DFT results

With r²SCAN, we obtain for DyAlGe (Cmcm, orthorhombic) a volume of 20.1 Å³/atom.
With r2SCAN+rVV10, we obtain for MnIn2F6 (P-1, triclinic) a D_calc of 5.44 g/cc, a ΔE vs. competing phases of -3 meV per atom and a cohesive energy of 4.22 eV per atom.
With Boltzmann equation in the hybrid HSE06, we obtain for LaAgTiO4 (P4/nmm, tetragonal) a mode-averaged phonon linewidth normalized by frequency at room temperature with the HSE06 hybrid functional of 22.1 %.
Calculations on chalcopyrite CuBSe2 with HSE06, on the structure from r2SCAN+rVV10, of the electrons alone, at long wavelengths yield a HSE06 birefringence of 0.020 and a n (HSE06) of 2.797.